formula & space group & theory & remark & energy difference ΔE with respect to the Fd$\bar{3}$m ordered configuration [meV per atom] \\
\hline
TiW intermetallic & P4$_2$/mmc & EAM (force field) & - & -25.42 \\
NbW intermetallic & P4/nmm & r²SCAN & doubtful & 21.93 \\